α-cristobalite SiO2(101) with 4.9 F per nm², surface O atom (bonded to 2 Si, and to Al of the adsorbate; 1.3 Å below the adsorbate-free surface's top heavy atom) beside intact adsorbed AlMe2(OiPr), coverage 0.61 per nm² | HSE06 ΔSCF on r2SCAN+rVV10 geometries (remark: its lab check passed, but had no case like this) | O 1s binding energy (referenced to the vacuum level of the adsorbate-free surface, calibrated to one measured line) 538.91 eV | O 1s core-level shift with respect to the substrate line -0.06 eV